Simulation summary

hybrid DFT (HSE06) predicts that an AgIn$_4$(001) slab (I4/m) (slab thickness = 9.8 Å) (remark: doubtful: the cells may differ in a second way, such as a distortion that only some of them made, so their differences needn't come from the stated change) has a mean density of states in a window of roughly ±0.2 eV centred on E$_F$ of 0.339 states/eV per atom. DFT-LDA gives a neutral missing F atom (VF) (next to 1 In) in Ag$_2$InNiF$_8$ (P2/m) (calculated in a cell of 24 atoms) a mean density of states in a window of roughly ±0.4 eV centred on E$_F$ of 0.505 states/eV per atom, a total magnetization of the cell of 0.000 μB and a largest atomic spin magnetic moment of 0.000 μB. DFT (PBEsol) gives a HfFe$_6$Sn$_6$(10$\bar{1}$1) slab (P6/mmm) (slab thickness = 12.2 Å) (remark: not the ground state) an E$_{vac}$ − E$_F$ of 4.4 eV. DFT (PBEsol) gives HfTiCrSi$_2$ (Cmmm) a mean density of states in a window of roughly ±0.4 eV centred on E$_F$ of 0.586 states/eV per atom, a Hill-averaged shear modulus G$_H$ of 86.22 GPa, an isotropic Young's modulus in the Voigt–Reuss–Hill (VRH) scheme of 222.1 GPa, a maximum zone-centre vibrational frequency of the computational cell of 508.0 cm-1, a Poisson's ratio (Hill) of 0.288 and a longitudinal sound velocity v$_l$ (polycrystalline) of 6.204 km/s. HSE12s predicts that Mo-site Ta (TaMo) (8-fold site) in Nb$_3$WMo$_4$ (P4/mmm) (25% Ta doping) has a mean density of states in a window of roughly ±0.4 eV centred on E$_F$ of 0.627 states/eV per atom. hybrid DFT (HSE06) predicts that Mg$_2$LaZn$_2$Sn$_2$ (R$\bar{3}$m) (remark: doubtful: it includes the strain energy of another functional's geometry) has an E$_{form}$ of -0.3 eV atom⁻¹. DFT (r2SCAN) gives Cl-site Te (TeCl) (next to 1 Na and 1 Sc) in NaScIn$_2$Cl$_6$ (R3) (1/18 substitution) a substitutional energy of 2.7 eV. WC predicts that the (010) surface of Y2Se3 (C2/c) (6.0 Å film) has an electron affinity of 3.1 eV.